DFT results

With DFT (r2SCAN), we obtain for O vacancy in low-density a-InGaZnO4 (density 5.24 g/cm³) (averaged over O sites with 1 Ga + 2 Zn neighbours) (remark: a learned potential made the glass; not checked against measurements) a site energy relative to the O-site mean in charge state +2 of -0.11 eV.